Calculated properties

formula, space group, case, method, electron effective mass [m_e]
cesium cadmium tribromide (CsCdBr₃), Pm3̄m, lattice parameters set to CsPbBr₃ values, GLLB-SC, 0.20